Computed values

In2AsSb (space group Pmn21), (100) surface, 6.8 Å film; rev-vdW-DF2; VBM depth below vacuum: 4.91 eV
Cs₂I₆Pd (100) (space group I4/mmm), film thickness 4.6 Å; DFT-r2SCAN; VBM depth below vacuum: 5.98 eV
CdSnAs2 (space group R-3m), (11-20) surface, 4.0 Å film; optB88-vdW; VBM depth below vacuum: 5.33 eV
NbO₄V (100) (space group I4̄m2), film thickness 3.9 Å; DFT-r2SCAN; VBM depth below vacuum: 5.19 eV
Bi₃SbTe₆, sheet; DFT-PBEsol (remark: doubtful); VBM depth below vacuum: 5.32 eV
antifluorite magnesium plumbide (110), film thickness 4.9 Å; DFT-PBE; VBM depth below vacuum: 3.64 eV
chalcopyrite CuGaSe2 (space group I-42d), (110) surface, 5.9 Å film; DFT-PBE; VBM depth below vacuum: 5.08 eV
ordered SnS₁.₅Se₀.₅ (space group P2₁/m), sheet, 2-layer stack; HSE06@PBE; VBM depth below vacuum: 6.71 eV
ordered Sn₀.₈Ge₀.₂Se₀.₂Te₀.₈ (112̄0) (space group R3m), film thickness 4.3 Å; WC; VBM depth below vacuum: 4.69 eV
MgZnO2 (space group P3m1), (11-20) surface, 8.2 Å film; DFT-PBEsol; VBM depth below vacuum: 5.76 eV
LiN₃Si₂ (110) (space group Cmc2₁), film thickness 4.6 Å; DFT-PBEsol; VBM depth below vacuum: 5.28 eV
Ge5STe4 (space group Cm), (010) surface, 6.2 Å film; DFT (LDA); VBM depth below vacuum: 5.19 eV
cubic aluminum phosphide (110), film thickness 7.8 Å; DFT-PBE; VBM depth below vacuum: 5.77 eV
LiAgF4 (space group P21/c), (001) surface, 12.1 Å film; PBE+D3(BJ); VBM depth below vacuum: 8.71 eV
ordered In₀.₅Ga₀.₅S (space group R3m), sheet, 2-layer stack; r2SCAN+rVV10 (remark: doubtful); VBM depth below vacuum: 5.99 eV
cubic strontium chloride (111), film thickness 4.0 Å; DFT-PBE; VBM depth below vacuum: 7.24 eV
Mg₅O₆Zn (100) (space group C2/m), film thickness 19.0 Å; DFT-PBEsol; VBM depth below vacuum: 4.97 eV
InRbS₂ (110) (space group I4̄2d), film thickness 7.8 Å; HSE06@PBE; VBM depth below vacuum: 5.57 eV
Bi₂CaMg₂ (112̄0) (space group P3̄m1), film thickness 7.1 Å; DFT-PBE; VBM depth below vacuum: 4.00 eV
ordered Mg₀.₆Zn₀.₄O (100) (space group C2/m), film thickness 4.3 Å; DFT-PBEsol; VBM depth below vacuum: 4.20 eV
ordered Ge₀.₅Si₀.₅O₂ (001) (space group P2₁), film thickness 21.4 Å; HSE06@PBE; VBM depth below vacuum: 9.51 eV
Cu₃InO₂ (0001) (space group R3̄m), film thickness 13.0 Å; WC; VBM depth below vacuum: 4.29 eV
NaCl-type rubidium bromide (001), film thickness 6.8 Å; DFT-PBEsol; VBM depth below vacuum: 5.87 eV
K2PtC2 (space group P-3m1), (11-20) surface, 10.4 Å film; DFT-r2SCAN; VBM depth below vacuum: 2.24 eV